First-principles data

Crystal; Space group; Theory; Result
SrLa₅Ag₆; #65; r2SCAN; "unscreened free-carrier plasma energy ħω_p 3.87 eV; smallest principal Drude plasma energy ħω_p 3.41 eV; lowest plasmon energy 10.65 eV; −ε_1/ε_2 at 633 nm 0.15; total solar absorptance of an opaque surface 41 %; VLT (10 nm film) 38 %"
Sc₄SnSbO; #63; r2SCAN; "unscreened free-carrier plasma energy ħω_p 2.51 eV; smallest principal Drude plasma energy ħω_p 2.11 eV; lowest plasmon energy 15.53 eV; total solar absorptance of an opaque surface 55 %; VLT (10 nm film) 34 %; energy width ΔE of the hyperbolic window 0.00 eV"
ordered Mg₀.₈Zn₀.₂Ag; #123; r2SCAN; "unscreened free-carrier plasma energy ħω_p 8.18 eV; smallest principal Drude plasma energy ħω_p 7.74 eV; lowest plasmon energy 8.05 eV; −ε_1/ε_2 at 633 nm 0.45; total solar absorptance of an opaque surface 19 %; VLT (10 nm film) 22 %"
YCuGe₂; #11; r2SCAN; "unscreened free-carrier plasma energy ħω_p 2.59 eV; smallest principal Drude plasma energy ħω_p 2.10 eV; lowest plasmon energy 15.67 eV; total solar absorptance of an opaque surface 42 %; VLT (10 nm film) 18 %; energy width ΔE of the hyperbolic window 0.00 eV"
CuGa₆; #63; r2SCAN; "unscreened free-carrier plasma energy ħω_p 7.34 eV; smallest principal Drude plasma energy ħω_p 6.32 eV; lowest plasmon energy 14.15 eV; −ε_1/ε_2 at 633 nm 1.2; total solar absorptance of an opaque surface 16 %; VLT (10 nm film) 10 %"
Fe₂TiIn; #123; r2SCAN; "unscreened free-carrier plasma energy ħω_p 4.64 eV; smallest principal Drude plasma energy ħω_p 4.08 eV; lowest plasmon energy 14.62 eV; −ε_1/ε_2 at 633 nm 0.27; total solar absorptance of an opaque surface 41 %; VLT (10 nm film) 31 %"
Ca₃Mg₂Cu₄; #12; r2SCAN; "unscreened free-carrier plasma energy ħω_p 4.94 eV; smallest principal Drude plasma energy ħω_p 3.69 eV; lowest plasmon energy 10.59 eV; −ε_1/ε_2 at 633 nm 1.7; total solar absorptance of an opaque surface 23 %; VLT (10 nm film) 46 %"
Ca3Al4Si2; P-62m; r2SCAN; "unscreened free-carrier plasma energy ħω_p 3.93 eV; smallest principal Drude plasma energy ħω_p 3.49 eV; lowest plasmon energy 14.06 eV; total solar absorptance of an opaque surface 42 %; VLT (10 nm film) 18 %; energy width ΔE of the hyperbolic window 0.00 eV"